Computed values

At the scalar-relativistic PBE0 level, a pair of neutral Cl and Ba atoms in vacuum (lowest electronic state found, relative to the separate atoms) (remark: not checked against measurements) shows a pair potential V(r) at r = 2 Å of -0.324 eV and a pair potential V(r) at r = 2.2 Å of -3.119 eV.

According to scalar-relativistic r2SCAN, a pair of neutral Cl and Rh atoms in vacuum (lowest electronic state found, relative to the separate atoms) (remark: not checked against measurements) has a pair potential V(r) at r = 0.25 Å of 8190.5 eV, a pair potential V(r) at r = 0.3 Å of 5430.5 eV, a pair potential V(r) at r = 0.35 Å of 3771.3 eV, a pair potential V(r) at r = 0.4 Å of 2626.3 eV, a pair potential V(r) at r = 0.45 Å of 1878.3 eV and a pair potential V(r) at r = 0.5 Å of 1380.9 eV.

According to scalar-relativistic r2SCAN, a pair of neutral Na and Te atoms in vacuum (lowest electronic state found, relative to the separate atoms) (remark: not checked against measurements) has a pair potential V(r) at r = 0.25 Å of 6288.2 eV, a pair potential V(r) at r = 0.3 Å of 4173.4 eV, a pair potential V(r) at r = 0.35 Å of 2913.2 eV, a pair potential V(r) at r = 0.45 Å of 1495.7 eV, a pair potential V(r) at r = 0.5 Å of 1101.8 eV and a pair potential V(r) at r = 0.6 Å of 638.1 eV.

According to scalar-relativistic MP2, a pair of neutral B and Si atoms in vacuum (lowest electronic state found, relative to the separate atoms) (remark: not checked against measurements) has a pair potential V(r) at r = 1.3 Å of 4.637 eV, a pair potential V(r) at r = 1.5 Å of -0.686 eV and a pair potential V(r) at r = 1.6 Å of -2.073 eV.

At the scalar-relativistic PBE0 level, a pair of neutral Sr and Tc atoms in vacuum (lowest electronic state found, relative to the separate atoms) (remark: not checked against measurements) shows a pair potential V(r) at r = 0.3 Å of 9956.1 eV, a pair potential V(r) at r = 0.35 Å of 6700.0 eV, a pair potential V(r) at r = 0.4 Å of 4757.2 eV, a pair potential V(r) at r = 0.45 Å of 3378.8 eV, a pair potential V(r) at r = 0.5 Å of 2413.4 eV and a pair potential V(r) at r = 0.6 Å of 1335.5 eV.

According to scalar-relativistic r2SCAN, an isolated pair of neutral N and Ta atoms (lowest electronic state found, relative to the separate atoms) (remark: not checked against measurements) has a pair potential V(r) at r = 0.5 Å of 760.7 eV, a pair potential V(r) at r = 0.6 Å of 418.6 eV and a pair potential V(r) at r = 0.7 Å of 234.9 eV.

At the scalar-relativistic ωB97M-V level, an isolated pair of neutral Mg and Sn atoms (lowest electronic state found, relative to the separate atoms) (remark: not checked against measurements) shows a pair potential V(r) at r = 0.5 Å of 1145.0 eV, a pair potential V(r) at r = 0.6 Å of 660.1 eV, a pair potential V(r) at r = 0.7 Å of 409.8 eV, a pair potential V(r) at r = 0.8 Å of 264.1 eV, a pair potential V(r) at r = 0.9 Å of 166.1 eV and a pair potential V(r) at r = 1 Å of 105.2 eV.

At the scalar-relativistic CCSD(T) level, a pair of neutral Li and Ne atoms in vacuum (lowest electronic state found, relative to the separate atoms) (remark: not checked against measurements) shows a pair potential V(r) at r = 2 Å of 0.216 eV, a pair potential V(r) at r = 2.2 Å of 0.169 eV, a pair potential V(r) at r = 2.4 Å of 0.134 eV, a pair potential V(r) at r = 2.6 Å of 0.104 eV and a pair potential V(r) at r = 2.8 Å of 0.078 eV.

According to scalar-relativistic CCSD(T), a pair of neutral I and Tl atoms in vacuum (lowest electronic state found, relative to the separate atoms) (remark: not checked against measurements; lacks spin-orbit coupling, which matters here) has a pair potential V(r) at r = 1.2 Å of 156.8 eV, a pair potential V(r) at r = 1.3 Å of 102.9 eV, a pair potential V(r) at r = 1.4 Å of 68.18 eV, a pair potential V(r) at r = 1.5 Å of 45.36 eV, a pair potential V(r) at r = 1.6 Å of 30.07 eV and a pair potential V(r) at r = 1.8 Å of 12.42 eV.

According to scalar-relativistic r2SCAN, an isolated pair of neutral Ca and Rb atoms (lowest electronic state found, relative to the separate atoms) (remark: not checked against measurements) has a pair potential V(r) at r = 3.25 Å of 0.373 eV, a pair potential V(r) at r = 3.5 Å of 0.090 eV and a pair potential V(r) at r = 3.75 Å of -0.108 eV.

At the scalar-relativistic Hartree-Fock level, a pair of neutral Ag and Tl atoms in vacuum (lowest electronic state found, relative to the separate atoms) (remark: not checked against measurements; lacks spin-orbit coupling, which matters here) shows a pair potential V(r) at r = 1.2 Å of 140.6 eV, a pair potential V(r) at r = 1.3 Å of 93.45 eV, a pair potential V(r) at r = 1.4 Å of 61.72 eV, a pair potential V(r) at r = 1.5 Å of 40.48 eV, a pair potential V(r) at r = 1.6 Å of 26.51 eV and a pair potential V(r) at r = 1.8 Å of 11.34 eV.

According to scalar-relativistic CCSD(T), a pair of neutral Cr and Pt atoms in vacuum (lowest electronic state found, relative to the separate atoms) (remark: not checked against measurements; lacks spin-orbit coupling, which matters here; less sure, as one determinant describes the pair poorly) has a pair potential V(r) at r = 1.8 Å of -0.328 eV and a pair potential V(r) at r = 2 Å of -2.306 eV.

According to scalar-relativistic MP2, a pair of neutral Ar and Ag atoms in vacuum (lowest electronic state found, relative to the separate atoms) (remark: not checked against measurements) has a pair potential V(r) at r = 1.3 Å of 35.43 eV, a pair potential V(r) at r = 1.4 Å of 23.69 eV, a pair potential V(r) at r = 1.5 Å of 15.79 eV, a pair potential V(r) at r = 1.6 Å of 10.50 eV, a pair potential V(r) at r = 1.8 Å of 4.688 eV and a pair potential V(r) at r = 2 Å of 2.170 eV.

At the scalar-relativistic LDA level, a pair of neutral He and Ir atoms in vacuum (lowest electronic state found, relative to the separate atoms) (remark: not checked against measurements; lacks spin-orbit coupling, which matters here) shows a pair potential V(r) at r = 2 Å of 0.044 eV, a pair potential V(r) at r = 2.2 Å of -0.006 eV, a pair potential V(r) at r = 2.4 Å of -0.020 eV, a pair potential V(r) at r = 2.6 Å of -0.029 eV and a pair potential V(r) at r = 2.8 Å of -0.031 eV.

According to scalar-relativistic PBE0, a free pair of neutral argon atoms (lowest electronic state found, relative to the separate atoms) (remark: the same calculation in r2SCAN missed its lab check on noble gases' repulsion below 80 eV) has a pair potential V(r) at r = 1.6 Å of 15.37 eV, a pair potential V(r) at r = 1.8 Å of 8.363 eV, a pair potential V(r) at r = 2 Å of 4.389 eV, a pair potential V(r) at r = 2.2 Å of 2.234 eV, a pair potential V(r) at r = 2.4 Å of 1.107 eV and a pair potential V(r) at r = 2.6 Å of 0.534 eV.

According to scalar-relativistic r2SCAN, a pair of neutral Ga and Tc atoms in vacuum (lowest electronic state found, relative to the separate atoms) (remark: not checked against measurements; r2SCAN's free Tc atom has a configuration that isn't the lowest in CCSD(T)) has a pair potential V(r) at r = 1.6 Å of 8.164 eV, a pair potential V(r) at r = 1.8 Å of 1.483 eV, a pair potential V(r) at r = 2 Å of -1.197 eV and a pair potential V(r) at r = 2.2 Å of -2.047 eV.